Simulation summary

We ran SevenNet-0 (machine-learned potential) on InGaAsSb (space group P4mm) (+1.5% biaxial strain in the (001) plane, other dimensions held) and found that its strain energy Es is 2.183 meV per atom and its mean in-plane normal stress in the tension-positive convention is 0.835 GPa.
We ran PBEsol on Cs2NbO3F (space group I4mm) (on the lattice of Rb2NbO3F) and found that its lowest zone-center optical phonon frequency (negative if imaginary) is -42.95 1/cm, its average high-frequency dielectric constant is 4.380, its zero-frequency electronic refractive index (directional average) is 2.093 and its refractive index difference ne − no is -0.268.
We ran PBEsol on ScZrGe2As2 (space group P4mm) and found that its formation energy per atom is -0.73 eV per atom.
When the indium bismuth sulfide In₂BiS (space group R3̄m) is calculated with LDA, the mean density of states in a window of roughly ±0.2 eV centred on EF is 0.465 states/eV per atom and the ⟨vF⟩ is 8.107 10⁵ m/s.
We ran MACE-MPA-0 (machine-learned potential) on TiRuIr6 (space group P4/mmm) and found that its arithmetic mean of the Voigt and Reuss shear moduli is 194.9 GPa, its Young's modulus (Voigt–Reuss–Hill average) is 494.9 GPa, its single-crystal elastic constant C11 is 644.2 GPa, its single-crystal elastic constant C12 is 193.2 GPa, its single-crystal elastic constant C13 is 243.7 GPa and its single-crystal elastic constant C33 is 571.9 GPa.
When Ba2Ga4Se3STe4 (space group Pm) is calculated with PBEsol+D3(BJ), the theoretical E_gap is 1.13 eV.
When the iron cobalt nitride Fe₇CoN₂ (space group I4/mmm) is calculated with PBEsol (remark: doubtful: two programs disagree under PBEsol), the mean density of states in a window of roughly ±0.2 eV centred on EF is 0.958 states/eV per atom.
We ran r²SCAN on WPtAl (space group P4/nmm) and found that its theoretical E_gap is 0.00 eV.
We ran AM05 on KSeBiS (space group Cm) and found that its formation energy per atom is -0.68 eV per atom.
We ran LDA on w-AlN (-2.25% biaxial strain in the (11-20) plane) and found that its strain energy Es is 13.76 meV per atom and its mean in-plane normal stress in the tension-positive convention is -8.994 GPa.
We ran PBEsol on In₄PTe₃ (space group Pm3̄m) and found that its formation energy per atom is -0.15 eV per atom.
When Cd2Hg2ZnSe5 (space group Cm) is calculated with Stillinger-Weber (force field), the arithmetic mean of the Voigt and Reuss shear moduli is 25.24 GPa, the Young's modulus (Voigt–Reuss–Hill average) is 65.71 GPa, the Poisson's ratio from the Hill-averaged bulk and shear moduli is 0.302, the polycrystalline longitudinal sound velocity is 3.634 km/s, the transverse sound velocity vt of the polycrystalline aggregate is 1.937 km/s and the elastic-constant Debye temperature TD is 215.2 K.
We ran r²SCAN on La₂SbTe (space group P4/mmm) and found that its crystal density is 6.307 g/cm³, its average nearest-neighbor distance is 3.256 Å, its lattice constant a is 4.616 Å, its lattice parameter c is 6.513 Å and its mean distance between the antimony site and the 6 closest atoms is 3.262 Å.
We ran HSE06 on CsKAg2Te2 (space group P-3m1) and found that its mean atomic volume is 35.3 Å^3/atom.
We ran HSE06 on Rb₂LiAgThO₄ (space group Cm) and found that its mean atomic volume is 17.9 Å^3/atom.
When VCo3Ga4 (space group P4/mmm) is calculated with PBEsol, the mean density of states in a window of roughly ±0.2 eV centred on EF is 0.588 states/eV per atom, the arithmetic mean of the Voigt and Reuss shear moduli is 82.27 GPa, the Young's modulus (Voigt–Reuss–Hill average) is 215.5 GPa, the single-crystal elastic constant C11 is 276.7 GPa, the single-crystal elastic constant C12 is 133.6 GPa and the single-crystal elastic constant C13 is 163.1 GPa.